Computed values

Within HSE, Rb2PbZnO4 in I-4 is found to have a calculated Eg of 2.27 eV.
K2Mo2O3(O2)4·4H2O in P-1 was studied in HSE, where its calculated Eg equals 4.06 eV.